Computed values

Task: estimate the r²SCAN result for a (2-1-13)-oriented surface of rhombohedral MnFe8 [R-3].
Answer: surface formation energy 2.33 J/m²